{"compound": "Ti2ZnGe3 (010)", "space_group": "Amm2, no. 38", "system": "3.7 Å thin film", "method": "DFT-PBEsol", "work function [eV]": 4.44}